Simulation summary

clean Si(100)-p(2×2) with buckled dimers, one impact of a neutral 25 eV Kr atom, θ_i = 0° from the normal, aim point 0.1 Å off the topmost Si, impact parameter b = 0.10 Å (top Si) and 1.82 Å (Si, 1.4 Å deep), T_slab = 0 K by PBEsol on r²SCAN geometries (remark: not checked against measurements; not converged with the k-mesh; one trajectory, not a mean) => energy of the relaxed post-impact slab and all outgoing species at rest, relative to the initial slab plus the isolated projectile 3.01 eV